First-principles data

## diamond cubic Si, single vacancy adjacent to a substitutional Ge dopant, minimum-energy configuration at every charge state
HSE results
remark: the spin is unsure; it may have changed its form; a charge isn't stable at this strain
thermodynamic transition level +1/0 above the valence band edge for -2% biaxial strain on (001), in the most stable defect orientation: -0.360 eV